1. a-Al₂O₃ with an OH site density of 7.2 sites/nm², reaction MoF6 → MoF5* + F* at a full inhibitor layer of ethanol (bound by EtOH + OH* → C2H5O* + H2O; 5.4 per nm²), supercell area of 1.11 nm²: HSE06-D3(BJ)//r²SCAN+rVV10 (remark: not checked against measurements; one patch of a glass that a learned potential made; the slab has a lower form) ΔE‡ relative to the separated reactants 0.76 eV, activation barrier relative to the adsorbed state 1.22 eV, increase in TS energy caused by the inhibitor, relative to the uninhibited surface, each at its best site 2.64 eV, reaction energy before product desorption, relative to the separated reactants 0.33 eV
2. clean Mo(110), reaction GaMe3 → GaMe2* + Me* (GaMe3 = trimethylgallium) at a full inhibitor layer of (dimethylamino)trimethylsilane (bound by SiMe3(NMe2) → SiC5H14N* + ½ H2; 2.0 per nm²), less one molecule per cell,, supercell area of 1.54 nm²: r²SCAN+rVV10 (remark: not checked against measurements; from a constrained structure, not a true saddle; the true top may be higher) ΔE‡ relative to the separated reactants -1.58 eV, activation barrier relative to the adsorbed state 0.38 eV